| Formula | Case | Method | Remark | Result |
|---|---|---|---|---|
| missing Si atom near the Al2O3/4H-SiC(0001) interface | 4.0 Å into the 4H-SiC from interface 2, the C face, (000-1), of 4H-SiC against Al2O3, at a site bonded to 4 C | TASK | one site in one model; a metastable level in HSE06; the defect moves or rebonds away from this site; the same calculation in HSE06 missed its lab check | +2/+1 CTL referenced to the 4H-SiC VBM 1.06 eV |
| H interstitial near the interface of SiO2 on the (0001) and (000-1) faces of 4H-SiC, model 3 | 4.7 Å into the 4H-SiC from interface 2, the C face, (000-1), of 4H-SiC against SiO2, bonded to 1 C at charge +1, bonded to 3 Si at charge -1 | r2SCAN | one site in one model; a metastable level in HSE06; the same calculation in HSE06 missed its lab check | +1/0 CTL referenced to the 4H-SiC VBM 1.92 eV; 0/-1 CTL referenced to the 4H-SiC VBM 0.93 eV |